Task: estimate the HISS result for S substituting for N in wurtzite AlN (total magnetic moment 0 μB for q = +1 and 1 μB for q = 0) (remark: this method missed its lab check).
Answer: (+1/0) defect level above the top of the valence band 5.88 eV and (+1/0) defect level below the bottom of the conduction band 0.74 eV

Q: What does r2SCAN meta-GGA give for La substituting for Al in Al₈SbAs₇ [F4̄3m] (site 16e of an ordered alloy, 4 As neighbours, ⟨d⟩ = 2.48 Å)?
A: The Q_Bader(La), q = 0 is 1.64 e.

Task: estimate the DFT (PBEsol) result for Mo_3 cluster supported on a MoTe₂ monolayer (most favorable adsorption geometry found, cluster unreacted with the surface) (remark: the same calculation in r2SCAN+rVV10 missed its lab check; an atom lies within the surface; includes the cost of raising sunken adatoms to the surface; rests on an intact structure that is metastable against reacting with the surface; the flat form isn't level).
Answer: reaction energy for cluster(N) → cluster(N−1) + isolated adatom, all adsorbed 0.39 eV

Task: estimate the LAK ΔSCF on r2SCAN geometries result for the nearest metal to an H on metal at an O vacancy holding one H (charge -1; with two electrons trapped on metals) in amorphous InGaZnO4 of low density (5.24 g/cm³) (remark: not checked against measurements; a learned potential made the glass; without the cell's charged background, about 0.2 eV higher per unit of positive charge; some sites may ionize in a larger cell; most sites are probably less stable than at charge +1).
Answer: average Zn 2p binding energy shift for 12 sites occupied by Zn, with respect to the Zn average in the defect-free film -0.08 eV, Zn 2p BE shift vs. the defect-free film's Zn mean (lowest of 12 Zn sites) -0.59 eV, maximum ΔEB(Zn 2p) over 12 Zn-occupied sites, referenced to the mean for Zn in the defect-free film 0.54 eV, chemical shift of the Zn 2p binding energy with respect to its average in the defect-free film, averaged over the 3 Zn atoms bound to 2 O and 1 H 0.09 eV and chemical shift of the Zn 2p binding energy with respect to its average in the defect-free film, averaged over the 9 Zn atoms bound to 3 O and 1 H -0.14 eV

Q: What does TASK on r2SCAN geometries give for Nb-doped MgZnO₂ (Pmc2₁), 6.25% Nb_Zn, 1.3×10²¹ cm⁻³ (long-range-ordered alloy, regularly spaced neutral dopants, constrained to the pristine r2SCAN cell, no SO coupling) (remark: the same calculation in HSE06 missed its lab check)?
A: The increase in the optical gap ΔEg,opt (undoped host, rigid bands, equal electron density) is 1.032 eV, the electron optical mass (pristine host, rigid-band model, same carrier concentration) is 0.515 mₑ and the ħω_p (unscreened, undoped host in the RBA, equal electron density) is 1.88 eV.

Task: estimate the HSE06 hybrid DFT result for a Si–N defect pair (Si_Hf–Nᵢ) in monoclinic HfO₂ [P2₁/c] (q = +2, S = 1/2, approximately C1 symmetry).
Answer: N↑ − N↓ summed over all Hf atoms 0.03 electrons, N↑ − N↓ summed over all N atoms 0.59 electrons, N↑ − N↓ summed over all O atoms 0.38 electrons and N↑ − N↓ summed over all Si atoms 0.01 electrons

Q: What does rev-vdW-DF2 on r2SCAN+rVV10 geometries give for one Ne atom in amorphous phase of Y₂Si₂O₇ (site of lowest insertion energy in one supercell, nearest atom of the unperturbed glass 2.57 Å from its center, tightest contact Ne–O 2.63 Å) (remark: not checked against measurements; a learned potential made the glass)?
A: The solution energy (relative to the free gas, negative if bound) is 0.06 eV.

Q: What does r2SCAN meta-GGA give for a Ga atom (bonded to 5 O; 2.72 Å from the defect) at interstitial H (charge +1; as a hydroxyl; nearest metals Ga at 2.4 Å, Ga at 2.4 Å, Ga at 2.7 Å, In at 3.1 Å and Ga at 3.1 Å) in amorphous phase of In-Ga-Zn-O with 1:4:1 cation stoichiometry (remark: not checked against measurements; a learned potential made the glass; without the cell's charged background, about 0.2 eV higher per unit of positive charge; with the core hole its sign may differ)?
A: The ΔEB(Ga 1s, initial state) with respect to the pristine-film Ga average is -0.09 eV and the Ga 1s binding energy shift in the initial-state approximation, relative to the same atom without the defect is 0.20 eV.

Q: What does PBEsol ΔSCF on r2SCAN+rVV10 geometries give for a C atom (bonded to 2 O and C) of intact adsorbed EtCOOH on hydroxylated monoclinic ZrO2(-111), with 4.5 bridging OH per nm² (coverage 0.75 per nm²) (remark: not checked against measurements; at best metastable, as a reacted form is lower; a bond of the surface opens; less sure, as electrons probably drifted into a level that the hole pulls down)?
A: The core-level shift of C 1s with respect to the C bonded to 2 O and C in gaseous propanoic acid is -1.45 eV.

Q: What does r2SCAN meta-GGA give for amorphous Ru₅₀Zr₅₀ with one added K atom (inserted into the largest voids, then relaxed, average over sites) (remark: not checked against measurements; a learned potential made the glass)?
A: The formation energy in the K-rich limit (bulk K reference) is 3.86 eV and the transition-state solution energy for the easiest hop, relative to bulk potassium is 4.97 eV.

Task: estimate the r2SCAN meta-GGA result for an O atom (bonded to 1 Ga and 2 Zn at 1.83 to 1.96 Å) in gallium zinc oxide (amorphous, 1 Ga per 1 Zn) (defect-free, melt-quenched sample 5) (remark: such values missed their lab check; a learned potential made the glass; the sign means little, as η is near 1).
Answer: ¹⁷O quadrupole coupling C_Q (eQV_zz/h) -4.94 MHz and ηQ 0.97

Q: What does r2SCAN with half a core hole give for an O atom (neighbours Ga at 1.86 Å (which has 4 O), Ga at 1.87 Å (4 O), Ga at 1.90 Å (5 O)) in amorphous Ga-Zn oxide (Ga:Zn = 2:1) (defect-free, quenched sample 6, 1 eV broadening, energy scale calibrated to ZnO's measured peak) (remark: not checked against measurements; a learned potential made the glass)?
A: The absolute height of the 1st of 3 peaks in the oxygen K-edge absorption spectrum is 1.14 Mb, the cross section at the 2nd of 3 maxima in the O K-edge NEXAFS is 1.11 Mb and the O K-edge NEXAFS cross section at the 3rd of 3 maxima is 1.03 Mb.

Task: estimate the harmonic transition-state theory on RPBE//rev-vdW-DF2 result for the reaction Ru(C2H5)Cp(CO)2* → Ru(CH3CH)Cp(CO)2* + H* on Ru(10-15) precovered with 4.1 C2H5 per nm² (1.69 nm² cell) (remark: any barrier to entering the layer is left out; may be too fast, as any rise to the separated fragments isn't counted).
Answer: log10 of the reactive sticking coefficient at 300 °C, neglecting site blocking by the layer -16.1

Q: What does r2SCAN on r2SCAN+rVV10 geometries give for the reaction Ge-Se + HCl → Ge-Cl + H-Se of one molecule with one Ge-Se bond in amorphous phase of GeSe (single bond of length 2.41 Å chosen for a low saddle-point energy, nearest neighbours 1 Se and 3 Ge for the attacked Ge and 2 Ge for the leaving Se, angle at the latter 113°) (remark: not checked against measurements; a learned potential made the glass)?
A: The relative energy ΔE of the reactant complex (free gas + empty glass = 0) is -0.30 eV.

Task: estimate the r2SCAN meta-GGA result for cleavage on the (0001) plane of Ti5Si3 [P63/mcm] (Mn5Si3-type structure, cut between atomic planes 1.28 Å apart, with Ti outermost on one side and Ti and Si on the other).
Answer: bonds cut per unit area of the cleavage plane 47.9 per nm² and P-wave modulus perpendicular to the plane 285 GPa

Q: What does HSE06 ΔSCF give for an O atom (bonded to 4 Hf at 2.14 to 2.27 Å; 2.4 Å from the defect's centre; 5.1 Å into the monoclinic HfO2 from the interface) at an O vacancy (charge 0; 5.9 Å into the monoclinic HfO2 from the interface) in a stack of monoclinic HfO₂(001) film on an amorphous SiO₂ substrate (remark: atoms' shifts narrowly missed their lab check; one small model of the interface)?
A: The EB(O 1s, with defect) − EB(O 1s, same atom without defect) is 0.10 eV.

Q: What does HSE06 + transition-state theory with r2SCAN prefactors give for an interstitial O2 molecule in amorphous In-Ga oxide (In:Ga = 1:5) (mean over sites beside voids) (remark: a learned potential made the glass; not checked against measurements; only 4 of 8 sites gave a value; it may sooner change its charge at most sites; a lower hop is often missed; one hop doesn't show how mobile it is)?
A: The log10(Γ/s⁻¹) for O₂ site-to-site hopping via the lowest barrier, q = 0, T = 100 °C is -15.5, the log10(Γ/s⁻¹) for O₂ site-to-site hopping via the lowest barrier, q = 0, T = 250 °C is -7.5 and the log10(Γ/s⁻¹) for O₂ site-to-site hopping via the lowest barrier, q = 0, T = 400 °C is -3.1.

Task: estimate the r2SCAN+rVV10 result for a short-circuited capacitor of tetragonal P4mm PbZr₀.₅Ti₀.₅O₃(001) with O-terminated RuO₂(101) electrodes (11 cation planes thick, ending in (Zr,Ti)O2, ordered alloy, rutile RuO2 strained to fit the film, abrupt single-domain model) (remark: the same calculation in HSE06 missed its lab check; the electrode is strained by up to 5.5%; an electrode reconstructed; sensitive to spin).
Answer: Schottky barrier for electrons ΦBn (P away from the contact) 2.35 eV, n-type SBH (polarization into the interface) 1.17 eV, hole injection barrier at the electrode from which the polarization points away 0.49 eV and hole Schottky barrier height with polarization pointing toward the interface 1.67 eV

Task: estimate the r2SCAN meta-GGA result for a gallium vacancy near the interface of an Al₂O₃ layer on the Ga-terminated GaAs(001) surface (distance into GaAs from interface 1 of 3.2 Å, interface 1 being the upper (001) face of GaAs with cation termination, against Al₂O₃, neighbours 4 As) (remark: one site in one model; a metastable level in HSE06; not converged with the cell's size; the same calculation in HSE06 missed its lab check).
Answer: defect transition level (-2/-3) above EV of GaAs 0.56 eV

Task: estimate the LAK on r2SCAN geometries result for cubic ZnS (F-43m) with Al/(Al+Zn) = 3.12% (8.0×10²⁰ cm⁻³) (periodic neutral impurities, r2SCAN lattice of the undoped host, spin-orbit coupling neglected) (remark: not checked against measurements).
Answer: EV(doped) − EV(undoped) with the host cores aligned -0.069 eV, VBM spectral weight 97 %, aluminum character of the valence band edge 0.1 %, ΔEC on doping (host-core aligned) -0.052 eV, Bloch spectral weight of the CB edge 99 % and aluminum character of the conduction band edge 1.8 %

Task: estimate the HSE06 ΔSCF on r2SCAN+rVV10 geometries result for a C atom (in CH3; bonded to 3 H, and to Si of the surface; one of 2 alike) of reacted AlMe3 (split into CH3Al (on N) and 2 × CH3 (on Si)) on clean β-Si₃N₄(101̄0) surface (adsorbed at an areal density of 0.76/nm²) (remark: its lab check passed, but had no case like this; other products may be lower).
Answer: C 1s core-level binding energy (CLBE, from the surface's pre-adsorption vacuum level, aligned to one measured peak) 290.16 eV

Q: What does r2SCAN+rVV10//rev-vdW-DF2 give for the reaction CH3CH2OH* + F* → CH3CH2O* + HF* on Rh(111) precovered with 9.9 F per nm² (1.01 nm² cell) (remark: the same calculation in rev-vdW-DF2 missed its lab check on clean surfaces' barriers; the slab's lower magnetic state isn't used)?
A: The activation barrier from reactants adsorbed at infinite separation is 0.77 eV.

Task: estimate the dielectric-dependent r2SCAN hybrid on r2SCAN geometries result for Mo interstitial at the perfect 60° dislocation in Si [Fd3̄m] (Burgers vector 1/2⟨110⟩, line along ⟨110⟩, glide plane (111), core structure: glide set, with a 5/7 ring and its core atoms paired along the line, one defect per 15.4 Å of line) (remark: the same calculation in r2SCAN missed its lab check).
Answer: binding energy to the dislocation in charge state 0 (positive = attractive) 0.37 eV

Q: What does r2SCAN meta-GGA give for S at the coincidence interface of Ru(0001) with N-terminated TiN(111) (one solute atom per 1.01 nm², matched at 16:13 surface cells, rotated by 13.9°, TiN strained by 0.3% and 0.3%) (remark: not checked against measurements; an idealized interface, with no sites tried inside the TiN)?
A: The solute segregation energy to the free Ru fracture surface relative to a substitutional site in bulk Ru (negative if bound) is -4.74 eV.